Task: estimate the r²SCAN+rVV10 result for AuAsSe (P2_1/c).
Answer: nearest neighbours (As–Se) 2.41 Å and nearest neighbours (Au–As) 2.47 Å